Task: estimate the r²SCAN result for an O atom (bonded to 3 In and 1 Zn; 2.65 Å from the defect) at interstitial H (charge +1; as a hydroxyl; nearest metals Zn at 2.2 Å, In at 2.5 Å, In at 2.6 Å, Ga at 2.6 Å and In at 2.7 Å) in amorphous-phase InGaZnO4 (remark: not checked against measurements; a learned potential made the glass; without the cell's charged background, about 0.2 eV higher per unit of positive charge; with the core hole its sign may differ).
Answer: initial-state O 1s core-level shift (CLS) from the mean O binding energy in the defect-free film -0.13 eV and ΔEB(O 1s, initial state) with respect to the same site in the defect-free cell 0.15 eV

Task: estimate the RPBE-D3//r2SCAN+rVV10 result for atomic H adsorbed on α-cristobalite SiO2(101) with 4.9 NH2 per nm² (surface coverage 0.61 /nm²) (remark: not checked against measurements; the surface is metastable, as it has a lower form).
Answer: adsorption energy E_ads (negative = exothermic) -0.12 eV and adsorption energy relative to ½ H2 2.17 eV

Task: estimate the r2SCAN on r2SCAN+rVV10 geometries result for a free-standing HfO2 slab (parent phase: monoclinic P21/c, orientation: (-101), cation layers: 8) (adsorbate density 1 H2O/35 Å² on each face) (remark: not checked against measurements).
Answer: ΔE vs. bulk m-phase (P21/c) and free H2O at 0 K 197.6 meV per cation

Task: estimate the r2SCAN+rVV10 result for the etch step (*Ge)(*Si)(*SiH)SiH + F2(g) → (*Ge)(*Si)SiHF + *SiHF (F2 breaking the Si-Si dimer bond; Ge in place of one of the site's Si neighbours) on H-terminated Si(100)-(2×1), one H per dimer atom (A = 1.18 nm² per surface cell) (remark: not checked against measurements).
Answer: ΔE_rxn (separated reactants → product) -7.88 eV and energy of reaction at the most stable site found, referenced to the separated reactants -7.95 eV